Computed values

crystal, space group, system, method, remark, result
4H-SiC, P63mc, "As on Si's site next to B on C's site, on the quasi-cubic site of C and the quasi-cubic site of Si, net spin 1 μB at charge +1 and 0 μB at charge 0", HSE, such values missed their lab check, "PL FWHM (0 K, electron capture, initial charge +1) 0.41 eV"
monoclinic ZrO2, P21/c, "C on O's site, on the O site with 4 Zr neighbours at a mean 2.21 Å, net spin 1 μB at charge +1 and 0 μB at charge 0, in a metastable form at charge +1", DD-r2SCAN, one charge is never the lowest (negative U); the host also self-traps holes; such values missed their lab check, photoluminescence linewidth at 0 K for recombination of a valence-band hole with the defect in charge state 0 0.55 eV
monoclinic hafnium oxide, P21/c, "Y_Hf–H_i complex, spin magnetic moments of 1 and 0 μB in charge states -1 and -2, respectively, metastable in charge state -1", HSE, one charge is never the lowest (negative U); the pair isn't bound at some charges; such values missed their lab check, "PL FWHM (0 K, electron capture, initial charge -1) 0.59 eV"
corundum (alumina), -, "Re_Al, μ_tot(q = +2) = 2 μB, μ_tot(q = +1) = 3 μB", DD-r2SCAN, such values missed their lab check, "PL FWHM (0 K, electron capture, initial charge +2) 0.81 eV; photoluminescence linewidth at 0 K for recombination of a valence-band hole with the defect in charge state +1 0.72 eV"
gallium phosphide (GaP), -, "v_Ga, μ_tot(q = -1) = 2 μB, μ_tot(q = -2) = 1 μB", HISS, such values missed their lab check, "PL FWHM (0 K, electron capture, initial charge -1) 0.20 eV"
ordered Hf0.5Zr0.5O2, Pc, "Ta_Hf, μ_tot(q = -1) = 2 μB, μ_tot(q = -2) = 1 μB", HSE, one charge is never the lowest (negative U); the host also self-traps holes; such values missed their lab check, photoluminescence linewidth at 0 K for recombination of a valence-band hole with the defect in charge state -2 0.46 eV